A Zn atom (bonded to 4 O; 2.42 Å from the defect) at interstitial H (charge -1; as H on metal; nearest metals Zn at 1.7 Å, Zn at 1.7 Å, Zn at 2.4 Å, Zn at 2.5 Å and Zn at 3.0 Å) in a-InGaZnO4 (cooling rate 270 K/ps) was studied in HSE06 on r²SCAN geometries (remark: such values missed their lab check; a learned potential made the glass; usually not the lowest form at this charge), where its zinc-67 quadrupolar coupling C_Q equals 30.4 MHz.
Within r2SCAN, a Zn atom (bonded to 3 O; to 4 O without the defect; 1.78 Å from the defect) at an O vacancy (charge 0; the missing O was bonded to 1 In, 2 Ga and 1 Zn; nearest metals Ga at 1.6 Å, Ga at 1.7 Å, Zn at 1.8 Å, In at 2.8 Å and Ga at 3.2 Å) in amorphous multicomponent oxide with In, Ga and Zn cations in a mole ratio of 1:3:6 (remark: such values missed their lab check; a learned potential made the glass) is found to have a zinc-67 quadrupolar coupling C_Q of 23.1 MHz and an asymmetry η_Q of the quadrupole coupling tensor of 0.41.
A Zn atom (bonded to 4 O; 3.38 Å from the defect) at interstitial H (charge -1; as a hydroxyl; nearest metals Ga at 2.4 Å, Zn at 2.6 Å, In at 2.9 Å, Zn at 3.0 Å and Zn at 3.0 Å) in amorphous multicomponent oxide with In, Ga and Zn cations in a mole ratio of 1:3:2 was studied in HSE06 on r²SCAN geometries (remark: such values missed their lab check; a learned potential made the glass; metals trap two of the electrons, and in HSE06 such forms are almost never as stable as charge +1; includes a lasting rearrangement of the glass), where its zinc-67 quadrupolar coupling C_Q equals 25.2 MHz.
A Zn atom (bonded to 4 O; 3.17 Å from the defect) at an O vacancy (charge +2; the missing O was bonded to 1 In and 3 Zn; nearest metals In at 2.1 Å, Zn at 2.3 Å, Zn at 2.7 Å, Zn at 3.1 Å and Zn at 3.2 Å) in amorphous indium zinc oxide with an atomic In:Zn ratio of 1:3 was studied in LAK on r²SCAN geometries (remark: such values missed their lab check; a learned potential made the glass), where its zinc-67 quadrupolar coupling C_Q equals -30.1 MHz.
A Zn atom (bonded to 6 O; to 5 O without the defect; 3.15 Å from the defect) at an O vacancy holding one H (charge -1; as H on metal; the missing O was bonded to 2 In and 1 Zn; nearest metals In at 1.6 Å, In at 2.1 Å, In at 2.2 Å, Zn at 2.6 Å and Zn at 3.1 Å) in amorphous multicomponent oxide with In, Ga and Zn cations in a mole ratio of 3:1:1 was studied in LAK on r²SCAN geometries (remark: such values missed their lab check; a learned potential made the glass; it may ionize in a larger cell; metals trap two of the electrons, and in HSE06 such forms are almost never as stable as charge +1), where its zinc-67 quadrupolar coupling C_Q equals -12.2 MHz.
Within LAK on r²SCAN geometries, a Zn atom (bonded to 4 O at 1.92 to 2.03 Å) in amorphous multicomponent oxide with In, Ga and Zn cations in a mole ratio of 1:1:4 (pristine structure from quench run 2) (remark: such values missed their lab check; a learned potential made the glass) is found to have a zinc-67 quadrupolar coupling C_Q of -20.7 MHz.
Within r2SCAN, a Zn atom (bonded to 3 O; to 4 O without the defect; 2.43 Å from the defect) at an O vacancy (charge 0; the missing O was bonded to 1 In and 3 Zn; nearest metals In at 1.6 Å, Zn at 1.8 Å, Zn at 2.3 Å, Zn at 2.4 Å and Ga at 3.6 Å) in amorphous multicomponent oxide with In, Ga and Zn cations in a mole ratio of 1:1:2 (remark: such values missed their lab check; a learned potential made the glass) is found to have a zinc-67 quadrupolar coupling C_Q of 46.3 MHz and an asymmetry η_Q of the quadrupole coupling tensor of 0.50.